Simulation summary

| Formula | Method | Result |
|---|---|---|
| second variant of the Σ13(510) copper grain boundary with carbon replacing the host atom at the tight site | DFT (r2SCAN) | GB segregation energy E_seg per defect -0.96 eV; GB energy 0.59 J/m²; excess volume 0.417 Å; RA product 0.405 fΩ m² |
| B dopant occupying Si site 2 in layer 3 of an amorphous Ti0.33(Si,Ge)0.67 contact to Si0.5Ge0.5 (2 Ge and 2 Si nearest neighbors, sample 1) | HSE06 + spin-orbit coupling | bulk-to-site segregation energy -0.04 eV; electron Schottky barrier shift Δφ_Bn 0.695 eV |
| silicon contacted by amorphous Ni0.50Si0.50 (sample 4) with B in place of Si at site 1 of plane 2 (4 neighboring Si atoms) | HSE06 + spin-orbit coupling | bulk-to-site segregation energy -0.33 eV; electron Schottky barrier shift Δφ_Bn 0.390 eV |
| oxygen adlayer formed by exposing Ir(111) to 30 langmuirs of O2 at 400 K | the mean of r2SCAN and BEEF-vdW | ΔE_ads for the last O atoms to adsorb -1.26 eV; mean E_ad of atomic oxygen -1.40 eV |
| silicon contacted by amorphous Pt0.50Si0.50 (sample 2) with P in place of Si at site 4 of plane 2 (4 neighboring Si atoms) | HSE06 + spin-orbit coupling | bulk-to-site segregation energy -1.07 eV; electron Schottky barrier shift Δφ_Bn -0.424 eV |
| substitutional P on Si site 3 (2 Ni and 2 Si neighbors) in layer 1 of the a-Ni0.50Si0.50/Si interface (sample 2) | HSE06 + spin-orbit coupling | bulk-to-site segregation energy -0.78 eV; electron Schottky barrier shift Δφ_Bn -0.153 eV |
| oxygen adsorbed on a single atomic layer of technetium over iridium on rhenium (0001) | HSE06 (free layers: 2, layers: 4) | adsorption energy ΔE_O at θ = 1/4 ML -4.02 eV; work function at 1/4 ML relative to the clean surface -0.03 eV |
| a Σ11(332) grain boundary in Cu with C in hole 1 and O for its roomy atom | r2SCAN (on a learned potential's structure, grain ang: 15, mesh ang: 32, relaxed ang: 11) | GB segregation energy E_seg per defect -0.97 eV |